Calculations on a surface Zr atom (bonded to 6 O, and to O of the adsorbate; 1.2 Å below the adsorbate-free surface's top heavy atom) beside the adsorbed product of the step (O)2Zr(NEtMe)2* + H2O → (O)2Zr(NEtMe)(OH)* + HNEtMe (earlier: Zr(NEtMe)4 binds at O-H and loses NEtMe as HNEtMe, then the grafted group loses NEtMe as HNEtMe to another O-H) on hydroxylated monoclinic ZrO2(-111), with 4.5 bridging OH per nm² (coverage 0.75 per nm²) with PBEsol ΔSCF on r²SCAN+rVV10 geometries (remark: its lab check passed, but had no case like this; the product may have lower forms; less sure for a transition metal in a compound) yield a XPS chemical shift of Zr 3d5/2 from the substrate component of 0.28 eV.